Computed values

- LaIr2PdAl4 (R-3m): DFT-PBEsol cell volume per atom 17.3 Å3/atom